r²SCAN predicts that an O atom (neighbours In at 2.07 Å (which has 4 O), In at 2.13 Å (5 O), In at 2.13 Å (5 O); 2.58 Å from the defect) at an O vacancy with one H 3.2 Å away (charge 0; as H on metal; the missing O was bonded to 3 In and 1 Ga; the metals nearest to the vacant site are In at 1.9 Å, Zn at 2.1 Å, In at 2.3 Å, Ga at 3.0 Å and Ga at 3.5 Å) in amorphous InGaZnO4 of low density (5.53 g/cm³) (remark: a learned potential made the glass; this form is never the stable one in HSE06) has a s-projected atomic spin population (PAW sphere) of 0.010 electrons and an on-site p spin magnetisation within the PAW radius of 0.051 electrons.